Calculated properties

Co2PtNi4(010) surface (Imm2) (8.7 Å slab) was studied in r2SCAN, where its near-Fermi-level density of states (DOS, window half-width ≈ 0.2 eV) equals 1.008 states/eV per atom, its spin polarization near the Fermi level equals -68.62 % and its maximum spin magnetic moment on a single atom equals 2.116 Bohr magnetons.
Pd6Ge2S (P31m) was studied in r2SCAN, where its near-Fermi-level density of states (DOS, window half-width ≈ 0.4 eV) equals 0.387 states/eV per atom.
Al3Ga3P5As (P1) was studied in GFN1-xTB (tight binding), where its cell volume per atom equals 22.0 Å3/atom.
Within PBEsol, Mn2FeCo(100) surface (I4/mmm) (6.9 Å slab) (remark: doubtful) is found to have a work function Φ of 4.76 eV.
Within HSE06, Sb substituting for W (site 4 of 4) in W2SSe3 (P3m1) (1 in 12) is found to have a calculated energy gap between occupied and unoccupied states of 0.000 eV.
Within PBEsol, Al substituting for As in CeNiAs (P-6m2) (1 in 8) is found to have a lattice constant a of 4.085 angstrom, a c-axis lattice parameter of 3.845 angstrom, an average nearest-neighbor distance at the 3-coordinate dopant site of 2.363 angstrom and a relative change in volume per atom of 0.435 %.
Within HSE06, the point defect Ga_Sc (site 2 of 2) in discandium trisulfide (Sc2S3) (Fddd) (1 out of 16) is found to have a lattice constant a of 7.386 angstrom, a lattice constant b of 10.40 angstrom, a c-axis lattice parameter of 22.07 angstrom, an average nearest-neighbor distance at the 6-coordinate dopant site of 2.515 angstrom and a relative change in volume per atom of -0.595 %.
Within vdW-DF-C09, the (100) surface of HgZnTe2 (Pna21) (3.8 Å film) is found to have an electron affinity (EA) of 3.60 eV.